Simulation summary

Task: estimate the r2SCAN-D4//ωB97X-D3(BJ) result for gaseous NF2⁻ (singlet, anion of: nitrogen difluoride).
Answer: electronic energy of the triplet relative to the singlet 0.06 eV

Q: What does r²SCAN give for an O atom (bonded to 2 In and 2 Zn; 3.46 Å from the defect) at interstitial H (charge +1; as a hydroxyl; nearest metals Zn at 2.2 Å, Zn at 2.5 Å, Zn at 2.5 Å, In at 2.7 Å and Zn at 3.1 Å) in amorphous InGaZnO_x (In/Ga/Zn molar ratio 1/1/2) (remark: such values missed their lab check; a learned potential made the glass)?
A: The quadrupole coupling C_Q of ¹⁷O is 2.54 MHz and the field-gradient asymmetry η is 0.69.

Task: estimate the LAK on r2SCAN geometries result for a Zn atom (bonded to 4 O; 2.32 Å from the defect) at interstitial H (charge -1; as a hydroxyl; nearest metals Zn at 2.3 Å, Zn at 2.4 Å, Zn at 2.5 Å, In at 2.8 Å and Zn at 3.0 Å) in In-Zn-O in the amorphous phase (In:Zn at. ratio 1:2) (remark: such values missed their lab check; a learned potential made the glass; metals trap two of the electrons, and in HSE06 such forms are almost never as stable as charge +1).
Answer: quadrupole coupling C_Q of ⁶⁷Zn -20.6 MHz

Task: estimate the r²SCAN result for interstitial N in HfO2 in Pca21.
Answer: Bader charge of the N atom (defect charge +3) 0.33 e, Bader charge of the N atom (defect charge +2) 0.09 e, Bader charge of the N atom (defect charge +1) -0.24 e, Bader charge of the N atom (defect charge 0) -0.55 e, Bader charge of the N atom (defect charge -1) -0.99 e and Bader charge of the N atom (defect charge -3) -1.69 e